Formula; Symmetry; Case; Functional; Calculated direct band gap [eV]
MgSnAt4; C2/m; sheet, 1 layer; HSE06+D3; 2.720